Simulation summary

Formula & Space group & Functional & Result \\
\hline
Lu2SbBi & R-3m & r2SCAN & density of states within about 0.2 eV of the Fermi energy 0.118 states/eV per atom; G_H 42.26 GPa; VRH Young's modulus 103.9 GPa; C11 116.9 GPa; C12 31.14 GPa; C13 43.36 GPa \\
NbTaZrSb & I4/mmm & SOGGA & density of states within about 0.2 eV of the Fermi energy 0.672 states/eV per atom \\
AlFeRuCr & F-43m & PBEsol & density of states within about 0.2 eV of the Fermi energy 0.854 states/eV per atom; ⟨v_F⟩ 1.433 10⁵ m/s; spin polarization P close to the Fermi level 87.34 %; G_H 117.8 GPa; VRH Young's modulus 303.9 GPa; C11 393.5 GPa \\
GaNi3 & I4/mmm & r2SCAN+SOC & density of states within about 0.2 eV of the Fermi energy 1.240 states/eV per atom \\